DFT results

At the r2SCAN, for the best-conducting or the mean polarisation level, cubic Li-Mg-Ga compound Li2MgGa in F-43m shows an energy of the lowest plasmon for the best-conducting or the mean polarisation of 1.82 eV.